- ordered Mg0.375Hg0.125Zn0.5Se (space group P3m1, trigonal): vdW-DF3-opt1 computed bandgap energy 0.4 eV
- MgCd2SSe2 (space group Cmc21, orthorhombic): r2SCAN computed bandgap energy 2.0 eV
- AlBN2 (space group Cm, monoclinic), (010) in-plane biaxial strain of -0.5%: HSE06 computed bandgap energy 3.6 eV
- Ta4Ge3P (space group C2, monoclinic): PBEsol computed bandgap energy 0.0 eV
- Ca3SeC3 (space group P-6m2), +2% biaxial strain in the (0001) plane, other dimensions held: r2SCAN computed bandgap energy 1.5 eV
- MgHfCoGa (space group F-43m, cubic), with the lattice vectors of MgHfRhGa: revTPSS computed bandgap energy 0.0 eV
- H8PNF2 (space group F-43m, cubic): AM05 computed bandgap energy 5.9 eV
- wurtzite magnesium selenide (space group P63mc, hexagonal), +0.75% axial strain in the [11-20] direction: r2SCAN computed bandgap energy 3.3 eV [experiment: unstrained MgSe (zinc blende, F-43m): band gap = 4.05 eV (300 K)]